{"compound": "GaAlO3", "system": "Hg_Ga in a sheet, 1 in 7", "method": "PBEsol+D3(BJ)", "remark": "doubtful: it includes the strain energy of another functional's geometry", "substitutional energy [eV]": 4.9}
{"compound": "BiSb3S3Te3", "system": "Sn_Sb (site 2 of 3) in a sheet, 1 in 6", "method": "r2SCAN", "substitutional energy [eV]": 0.0}
{"compound": "rhombohedral Mg2TiGeO6", "space_group": "R3, #146", "system": "Al_Ti, 1 in 4", "method": "PET-OMat-S (machine-learned potential)", "substitutional energy [eV]": 2.0}
{"compound": "monoclinic Cu2GeSe3", "space_group": "Cm, #8", "system": "Bi_Ge, 1 in 5", "method": "PBEsol", "remark": "doubtful: it includes the strain energy of another functional's geometry", "substitutional energy [eV]": 0.4}
{"compound": "cubic TiAgZn3P4", "space_group": "P-43m, #215", "system": "S_P, 1 in 16", "method": "r2SCAN", "substitutional energy [eV]": -1.8}
{"compound": "hexagonal MoNiP", "space_group": "P-62m, #189", "system": "Pt_Ni, 1 in 9", "method": "PET-OMat-S (machine-learned potential)", "substitutional energy [eV]": 0.8}
{"compound": "orthorhombic LiSi2N3", "space_group": "Cmc21, #36", "system": "In_Si, 1 in 12", "method": "PBE", "substitutional energy [eV]": 5.8}
{"compound": "GeSi3O8", "space_group": "C2", "system": "Ag substituting for Si (site 2 of 2), 1 in 6", "method": "LDA", "remark": "doubtful: it includes the strain energy of another functional's geometry", "substitutional energy [eV]": 11.3}
{"compound": "monoclinic NbW2S4Se2", "space_group": "Cm, #8", "system": "Br_S (site 3 of 4), 1 in 12", "method": "PBE+D3(BJ)", "substitutional energy [eV]": 0.6}
{"compound": "Zr2BC", "space_group": "R-3m", "system": "Nb substituting for Zr, 1 in 14", "method": "PBE", "substitutional energy [eV]": -0.1}
{"compound": "C11b WSi2", "system": "vanadium atom occupying a W lattice site, under -2.4% of biaxial strain in the (001) plane, 1 in 9", "method": "PET-OMAD-S (machine-learned potential)", "substitutional energy [eV]": -0.5}
{"compound": "PtPdTe4", "space_group": "P-3m1", "system": "Br substituting for Te (next to 3 Pt), 1 in 16", "method": "PBEsol", "substitutional energy [eV]": 0.4}
{"compound": "SnSb2Te4", "system": "Ga_Sn in a sheet, 1 in 4", "method": "PET-OMat-S (machine-learned potential)", "substitutional energy [eV]": 0.1}
{"compound": "hexagonal TiMo3S8", "space_group": "P-6m2, #187", "system": "W_Mo (site 1 of 2), 1 in 12", "method": "rVV10", "substitutional energy [eV]": 0.2}
{"compound": "monoclinic HgZn2SeTe2", "space_group": "Cm, #8", "system": "Ga_Hg, under +4.5% of biaxial strain in the (10-10) plane (on the ordered crystal's own axes), 1 in 4", "method": "PBEsol", "substitutional energy [eV]": 0.1}
{"compound": "monoclinic ordered Ge0.4Si0.6", "space_group": "C2/m, #12", "system": "P_Si (next to 4 Ge), 1 in 18", "method": "MS2", "remark": "doubtful: it includes the strain energy of another functional's geometry", "substitutional energy [eV]": 0.5}
{"compound": "trigonal TaNb2CN2", "space_group": "P3m1, #156", "system": "Cl_C, 1 in 4", "method": "PBE", "substitutional energy [eV]": 1.2}
{"compound": "KBa2AsBr2", "space_group": "Amm2", "system": "Ca substituting for Ba, 1 in 8", "method": "r2SCAN+D3(BJ)", "remark": "doubtful: it includes the strain energy of another functional's geometry", "substitutional energy [eV]": 0.4}
{"compound": "hexagonal AlCu", "space_group": "P-6m2, #187", "system": "Si_Al, 1 in 18", "method": "SevenNet-l3i5 (machine-learned potential)", "substitutional energy [eV]": 0.5}
{"compound": "Zr3GeO8", "space_group": "Cmmm", "system": "In substituting for Zr (site 1 of 2), 1 in 12", "method": "PBE", "remark": "doubtful: it includes the strain energy of another functional's geometry", "substitutional energy [eV]": 6.9}
{"compound": "rhombohedral Ti2NbRu4Al", "space_group": "R-3m, #166", "system": "Pb_Al, 1 in 4", "method": "MACE-MPA-0 (machine-learned potential)", "substitutional energy [eV]": 3.0}
{"compound": "gamma-Si3N4", "space_group": "Fd-3m", "system": "In substituting for Si (6-fold site), 1 in 12", "method": "r2SCAN", "remark": "doubtful: it includes the strain energy of another functional's geometry", "substitutional energy [eV]": 6.8}
{"compound": "Pt3SSe5", "system": "N_S in a sheet, 1 in 4", "method": "SevenNet-0 (machine-learned potential)", "substitutional energy [eV]": 2.5}
{"compound": "rhombohedral InScO3", "space_group": "R3c, #161", "system": "Pb_In, 1 in 8", "method": "AM05", "remark": "doubtful: it includes the strain energy of another functional's geometry", "substitutional energy [eV]": 2.1}
{"compound": "orthorhombic RuPtO4", "space_group": "Cmmm, #65", "system": "N_O (next to 1 Pt and 2 Ru), 1 in 16", "method": "SevenNet-l3i5 (machine-learned potential)", "substitutional energy [eV]": 2.9}
{"compound": "orthorhombic Li3PS4", "space_group": "Fmm2, #42", "system": "Ge_P, under -0.75% of biaxial strain in the (110) plane (on the ordered crystal's own axes), 1 in 4", "method": "PBE", "substitutional energy [eV]": 1.2}
{"compound": "rhombohedral MoCoAl10", "space_group": "R-3, #148", "system": "Pt_Co, 1 in 4", "method": "PBE", "remark": "doubtful: it includes the strain energy of another functional's geometry", "substitutional energy [eV]": -0.7}
{"compound": "orthorhombic Y2PF3", "space_group": "Cmmm, #65", "system": "Si_P, 1 in 4", "method": "optB88-vdW", "remark": "doubtful: it includes the strain energy of another functional's geometry", "substitutional energy [eV]": 2.5}
{"compound": "trigonal ordered Sc0.5Al0.5N", "space_group": "P3m1, #156", "system": "C_N (next to 1 Al and 3 Sc), 1 in 18", "method": "r2SCAN", "remark": "doubtful: it includes the strain energy of another functional's geometry", "substitutional energy [eV]": 5.1}
{"compound": "Ge3Si3N8", "space_group": "P-6", "system": "C substituting for N (next to 1 Ge and 2 Si), 1 in 24", "method": "PBE", "substitutional energy [eV]": 2.9}
{"compound": "CuPt-type In0.5Ga0.5As", "system": "Sn_Ga, 1 in 7", "method": "PBE", "remark": "doubtful: it includes the strain energy of another functional's geometry", "substitutional energy [eV]": 0.8}
{"compound": "monoclinic ordered TiSi0.875Ge0.125", "space_group": "C2/m, #12", "system": "Sn_Si (site 2 of 5), 1 in 14", "method": "PET-OMAD-S (machine-learned potential)", "substitutional energy [eV]": 1.1}